DFT results

LDA predicts that a (100)-oriented MnP-type tungsten monophosphide surface (film 5.7 angstroms in thickness) has a specific surface energy of 2.6 J/m2.
RPBE+D3 gives the (0001) surface of trigonal Te (P3121) (11.9 Å film) (remark: doubtful: it includes the strain energy of another functional's geometry) a specific surface energy of 0.5 J/m2.
PBEsol gives the (11-20) surface of HfSiC2 (P3m1) (8.3 Å film) a specific surface energy of 1.7 J/m2.
CHGNet 0.3.0+D3(BJ) (machine-learned potential) gives a (001)-oriented surface of orthorhombic sodium trifluorozincate (NaZnF₃) (Pnma, #62) (film 5.4 angstroms in thickness) a specific surface energy of 0.6 J/m2.
PBEsol predicts that a (010)-oriented surface of monoclinic zinc germanium dinitride (ZnGeN₂) (P2₁/c, #14) (film 15.9 angstroms in thickness) has a specific surface energy of 1.4 J/m2.
rSCAN predicts that a (110)-oriented surface of tetragonal TaVRu₂ intermetallic (P4/mmm, #123) (film 4.1 angstroms in thickness) (remark: doubtful: it includes the strain energy of another functional's geometry) has a specific surface energy of 2.7 J/m2.
RPBE gives the (100) surface of Ti2PtPdSi2 (Pmn21) (3.8 Å film) (remark: doubtful: it includes the strain energy of another functional's geometry) a specific surface energy of 1.7 J/m2.
PBE gives a (001)-oriented cubic ReSTe surface (F4̄3m, #216) (film 5.1 angstroms in thickness) a specific surface energy of 0.5 J/m2.
LAK predicts that the (110) surface of AlN (Fm-3m) (21.5 Å film) (remark: doubtful: it includes the strain energy of another functional's geometry) has a specific surface energy of 3.4 J/m2.
PBE gives a (101̄0)-oriented surface of hexagonal lithium iodide (LiI) (P6₃mc, #186) (film 11.9 angstroms in thickness) a specific surface energy of 0.1 J/m2.
PBEsol predicts that a (101̄0)-oriented trigonal ordered ScIn₀.₅Ga₀.₅O₃ surface (P3̄m1, #164) (film 11.7 angstroms in thickness) has a specific surface energy of 0.9 J/m2.
PET-OMat-S (machine-learned potential) predicts that a (101)-oriented surface of tetragonal cobalt nickel silicide (Co₂NiSi₆) (I4/mmm, #139) (film 11.1 angstroms in thickness) has a specific surface energy of 1.6 J/m2.
LDA predicts that the (010) surface of Cs3OCl (Pnma) (9.0 Å film) (remark: doubtful: it includes the strain energy of another functional's geometry) has a specific surface energy of 0.3 J/m2.
PBE predicts that a (112̄0)-oriented delafossite LaCuO₂ surface (R3̄m, #166) (film 7.6 angstroms in thickness) (remark: doubtful: it includes the strain energy of another functional's geometry) has a specific surface energy of 0.7 J/m2.
PW91 gives a (010)-oriented monoclinic copper germanium sulphide surface (Cc, #9) (film 5.6 angstroms in thickness) (remark: doubtful: it includes the strain energy of another functional's geometry) a specific surface energy of 0.4 J/m2.
PBE predicts that a (112̄0)-oriented surface of trigonal indium aluminum antimonide (InAl₂Sb₃) (P3m1, #156) (film 4.4 angstroms in thickness) (remark: doubtful: it includes the strain energy of another functional's geometry) has a specific surface energy of 0.4 J/m2.